Task: estimate the r²SCAN+rVV10 result for RbLiAg2Cl4 (space group I222).
Answer: D_calc 3.83 g/cc, energy relative to competing phases 22 meV/atom and energy of cohesion 3.17 eV per atom

Q: What does r²SCAN+rVV10 give for La2CoTiS5 (space group Pnma)?
A: The D_calc is 4.97 g/cc, the energy relative to competing phases is 23 meV/atom and the energy of cohesion is 5.67 eV per atom.

Task: estimate the DFT-r2SCAN result for Zn2Al2O5 (space group Pmc21).
Answer: D_calc 5.04 g/cc, energy relative to competing phases 69 meV/atom and energy of cohesion 5.25 eV per atom

Task: estimate the r²SCAN+rVV10 result for Pt2ScInTe5 (space group P-3m1).
Answer: D_calc 8.32 g/cc, energy relative to competing phases 41 meV/atom, energy of cohesion 4.21 eV per atom and D(E_F) 0.27 per eV per atom

Q: What does DFT-r2SCAN give for Hf2Mn4InGa2C3 (space group Cmcm)?
A: The D_calc is 8.99 g/cc, the energy relative to competing phases is 136 meV/atom, the energy of cohesion is 5.05 eV per atom and the D(E_F) is 0.34 per eV per atom.

Q: What does DFT-r2SCAN give for ReFeNi2 (space group Pmmn)?
A: The D_calc is 12.33 g/cc, the energy relative to competing phases is 185 meV/atom, the energy of cohesion is 5.31 eV per atom and the D(E_F) is 0.89 per eV per atom.

Task: estimate the DFT-r2SCAN result for Sc6MnNi (space group Pnma).
Answer: D_calc 3.75 g/cc, energy relative to competing phases 31 meV/atom, energy of cohesion 4.13 eV per atom and D(E_F) 0.96 per eV per atom

Q: What does r²SCAN+rVV10 give for YNiTiS5 (space group Pbam)?
A: The D_calc is 3.85 g/cc, the energy relative to competing phases is 127 meV/atom, the energy of cohesion is 5.05 eV per atom and the D(E_F) is 0.21 per eV per atom.

Q: What does DFT-r2SCAN give for Cr2Co4P3 (space group Pm)?
A: The D_calc is 7.13 g/cc, the energy relative to competing phases is 23 meV/atom, the energy of cohesion is 4.51 eV per atom and the D(E_F) is 0.35 per eV per atom.

Q: What does r²SCAN+rVV10 give for ZnSnWSe5 (space group P3m1)?
A: The D_calc is 6.80 g/cc, the energy relative to competing phases is 226 meV/atom, the energy of cohesion is 3.76 eV per atom and the D(E_F) is 0.19 per eV per atom.

Q: What does DFT-r2SCAN give for Ir2Si3 (space group Pca21)?
A: The D_calc is 10.82 g/cc, the energy relative to competing phases is 182 meV/atom, the energy of cohesion is 6.15 eV per atom and the D(E_F) is 0.06 per eV per atom.

Task: estimate the r²SCAN+rVV10 result for Ga2SnO3 (space group P2/m).
Answer: D_calc 6.34 g/cc, energy relative to competing phases 49 meV/atom, energy of cohesion 4.75 eV per atom and D(E_F) 0.09 per eV per atom